DFT results

Task: estimate the r2SCAN+rVV10 result for Sn replacing Mo (Sn$_{Mo}$) in molybdenite (MoS$_{2}$) [P6$_{3}$/mmc, hexagonal].
Answer: nearest-neighbour Sn–S distance, charge state -1 2.50 Å, distance of the Sn atom from the lattice site, charge -1 0.06 Å, nearest-neighbour Sn–S distance, charge state -2 2.50 Å and distance of the Sn atom from the lattice site, charge -2 0.03 Å